DFT results

Crystal, Space group, System, Functional, Remark, Result
W3NbGeSi7, P4mm, -, HSE06 hybrid DFT, -, DOS within ~0.4 eV of E_F 0.152 states/eV per atom
In2Si2TeS5, Cm, -, HSE06+D3(BJ), -, enthalpy of formation -0.70 eV/atom
TaNi6Sn, P4/mmm, -, rVV10, -, enthalpy of formation -0.25 eV/atom
CsSrInI6, P312, -, PBEsol+D3(BJ), -, average electronic part of the relative permittivity 3.369; direction-averaged n(0) 1.835
CaYAg2Ga4, Amm2, -, r2SCAN meta-GGA, -, enthalpy of formation -0.47 eV/atom
AgCuHgSnS4, I-4, "+1.5% biaxial strain in the (100) plane, other dimensions held", r2SCAN meta-GGA, without LO-TO splitting, maximum zone-center phonon frequency (no LO-TO splitting) 321 1/cm
MgZn2O3, I-4m2, -, GGA-PBEsol, -, average volume per atom 11.8 Å³ per atom
Ge3S2Se, Immm, -, MS1, -, average volume per atom 20.5 Å³ per atom